Computed values

MoReS4 (space group P-6m2, hexagonal)
functional: SevenNet-l3i5 (machine-learned potential)
remark: doubtful: it includes the strain energy of another functional's geometry
formation energy: -0.58 eV/atom

LiLaI4 (space group Pmc2_1, orthorhombic)
functional: vdW-DF-cx
remark: doubtful: it includes the strain energy of another functional's geometry
formation energy: -1.79 eV/atom

MnGaTaO5 (space group C2/c, monoclinic)
functional: PBE+U
formation energy: -2.64 eV/atom

ordered Cd0.5Zn0.5Ga2O4 (space group F-43m, cubic)
functional: SevenNet-0 (machine-learned potential)
formation energy: -1.73 eV/atom

Pr3Co3Ga (space group Cmcm)
functional: PBE
formation energy: -0.19 eV/atom

Si3GeSn2 (space group Imm2, orthorhombic)
functional: MACE-MPA-0 (machine-learned potential)
formation energy: 0.11 eV/atom

NbN (space group P63mc)
functional: r2SCAN
formation energy: -0.90 eV/atom
observed: NbN (phase not stated): formation enthalpy -235.1 kJ/mol, or -1.218 eV/atom (298 K)

AlTaO4 (space group Pnc2)
functional: PBE
remark: doubtful: it includes the strain energy of another functional's geometry
formation energy: -3.00 eV/atom

Ti2NbCP2 (space group P3m1, trigonal)
functional: SevenNet-l3i5 (machine-learned potential)
formation energy: -0.99 eV/atom

Na2PbClF6 (space group Fm-3m)
functional: TPSS
remark: doubtful: it includes the strain energy of another functional's geometry
formation energy: -1.69 eV/atom

Ag2PdSn (space group F-43m, cubic)
functional: PBEsol
formation energy: -0.20 eV/atom

ordered PbZr0.5Hf0.5O3 (space group P4mm, tetragonal)
functional: PBEsol
formation energy: -2.61 eV/atom

ordered SrAl0.25Ga0.75SiH (space group P3m1, trigonal)
functional: PBEsol
formation energy: -0.47 eV/atom

In2Ga3As3Bi2 (space group R3m)
functional: MS2
remark: doubtful: it includes the strain energy of another functional's geometry
formation energy: -0.05 eV/atom

TlGaSeTe (space group P3m1, trigonal)
functional: PBEsol+D3(BJ)
remark: doubtful: it includes the strain energy of another functional's geometry
formation energy: -0.16 eV/atom

RuCoSi4 (space group R-3m, rhombohedral)
functional: PBEsol
formation energy: -0.44 eV/atom

MoLi7 (space group Fm-3m, cubic)
functional: PBEsol
formation energy: 0.41 eV/atom

ordered Ge0.125Sn0.875 (space group P-43m, cubic)
functional: PET-OMAD-S (machine-learned potential)
formation energy: 0.02 eV/atom

Ba4BiAs (space group Cmcm, orthorhombic)
functional: PBE
formation energy: -0.80 eV/atom

TaNbCN (space group Pm, monoclinic)
functional: r2SCAN+rVV10
remark: doubtful: it includes the strain energy of another functional's geometry
formation energy: -0.52 eV/atom

CoZn (space group P6/mmm, hexagonal), ferromagnetically ordered
functional: PBE
formation energy: 0.09 eV/atom

Ta2CuAl (space group Pmmm, orthorhombic)
functional: PBE
remark: doubtful: it includes the strain energy of another functional's geometry
formation energy: -0.05 eV/atom

Mg3Hg5O8 (space group Pm)
functional: PBEsol
remark: doubtful: it includes the strain energy of another functional's geometry
formation energy: -1.14 eV/atom

InVO4 (space group Cmmm, orthorhombic)
functional: PBEsol
formation energy: -1.95 eV/atom

Na4SbNbAs4 (space group I222)
functional: PBE
formation energy: -0.35 eV/atom

Ta2NbN3 (space group P-6, hexagonal)
functional: LAK
remark: doubtful: it includes the strain energy of another functional's geometry
formation energy: -1.24 eV/atom

alpha-GaPO4 (space group P3_121, trigonal)
functional: LDA
remark: doubtful: it includes the strain energy of another functional's geometry
formation energy: -2.44 eV/atom
observed: formation enthalpy -1413 kJ/mol (trigonal)

CsCl-type CaPd
functional: SCAN
formation energy: -0.69 eV/atom

PtNiGeSi (space group Pm, monoclinic)
functional: PW91
remark: doubtful: it includes the strain energy of another functional's geometry
formation energy: -0.46 eV/atom

PdNi6AgIn4 (space group Pmm2, orthorhombic)
functional: PBEsol
remark: doubtful: it includes the strain energy of another functional's geometry
formation energy: -0.01 eV/atom

AgLaW2Se8 (space group I-4)
functional: PBE
remark: doubtful: it includes the strain energy of another functional's geometry
formation energy: -0.40 eV/atom

PbHgSe2 (space group P3m1, trigonal)
functional: PBE
formation energy: -0.30 eV/atom